We ran WC on face-centered cubic Ir and found that its electronic density of states near the Fermi level (within about 0.4 eV) is 0.917 states/eV per atom.